Simulation summary

crystal	system	theory	remark	energy (enthalpy) relative to Ab Bc stacking [meV per unit cell]	van der Waals gap (distance between facing atomic planes) [angstrom]
parallel bilayer of BN in Ab Ab stacking	out-of-plane pressure of 8 GPa, stacking labeled bottom to top, anions in uppercase	r²SCAN+rVV10	not checked against measurements	95.35	3.153